Simulation summary

spinel tricobalt tetraselenide [Fd3̄m], double counting: fixed, bands: r2scan, kelvin: 600 / r2SCAN+DMFT at 600 K with no U on the anions and a fixed double counting / relative DMFT spectral weight of the magnetic ions at the poorer gap edge (taken as 0 for no gap or a gap set by a wide band) 0.00 %
VZn₂ [P6/mmm], j: 0.32, double counting: fixed, bands: pbesol, kelvin: 600 / PBEsol+DMFT at 600 K with J = 0.32 eV and a fixed double counting / relative DMFT spectral weight of the magnetic ions at the poorer gap edge (taken as 0 for no gap or a gap set by a wide band) 0.00 %
MnZrNbN₂ [P4/nmm], double counting: following, bands: pbesol, kelvin: 600 / PBEsol+DMFT at 600 K / relative DMFT spectral weight of the magnetic ions at the poorer gap edge (taken as 0 for no gap or a gap set by a wide band) 0.00 %
ScNi₃H [Pm3̄m], double counting: fixed, bands: r2scan, kelvin: 600 / r2SCAN+DMFT at 600 K with a fixed double counting / relative DMFT spectral weight of the magnetic ions at the poorer gap edge (taken as 0 for no gap or a gap set by a wide band) 0.00 %